Computed values

formula & symmetry & case & theory & theoretical Eg [eV] \\
\hline
SnPt2STe4Se & Cm & +4.5% shear strain between [001] and [010] & HISS & 0.00 \\